Computed values

When a primary P recoil in cubic InP [F-43m, cubic] (PKA coordinated by 4 In, 144-atom supercell, 0 K, recoil direction [0.17 -1 0.01], 48° from the direction to a bonded neighbor, impact parameter 1.7 Å with the In atom 4.6 Å ahead, single trajectory, PKA energy 15.7 eV) is calculated with r2SCAN molecular dynamics, the recoil atom kinetic energy after 435.08 fs is 0.42 eV, the recoil atom kinetic energy after 653.93 fs is 0.10 eV and the recoil atom kinetic energy after 977.42 fs is 0.10 eV. We ran r2SCAN molecular dynamics on a primary C recoil in hexagonal SiC [P63mc, hexagonal] (4H phase, one MD run in a 192-atom cell at 0 K, primary knock-on atom at one of the nonequivalent lattice sites with 4 silicon neighbours, launched with 97.2 eV roughly 3° from [0001] and 68° from head-on with a bonded atom, its line of flight missing the silicon atom 3.1 Å ahead by 0.2 Å) and found that its recoil atom kinetic energy after 2.28 fs is 92.40 eV, its recoil atom kinetic energy after 3.15 fs is 89.46 eV, its recoil atom kinetic energy after 4.93 fs is 75.72 eV, its recoil atom kinetic energy after 7.28 fs is 7.41 eV, its recoil atom kinetic energy after 10.55 fs is 20.88 eV and its recoil atom kinetic energy after 16.06 fs is 17.08 eV. We ran r2SCAN molecular dynamics on a primary W recoil in WS2 (2H, 6-fold S-coordinated PKA, 150 atoms, T = 0 K, r2SCAN+rVV10 lattice constants, PKA direction [-1 0.52 0.48 0.11] at 36° to a bond, impact parameter 0.9 Å on the W atom 3.0 Å ahead, one run, E_PKA = 35.7 eV) and found that its recoil atom kinetic energy after 8.61 fs is 32.06 eV, its recoil atom kinetic energy after 12.54 fs is 28.42 eV, its recoil atom kinetic energy after 18.97 fs is 22.16 eV, its recoil atom kinetic energy after 27.6 fs is 14.07 eV, its recoil atom kinetic energy after 42.9 fs is 5.05 eV and its recoil atom kinetic energy after 62.16 fs is 3.42 eV.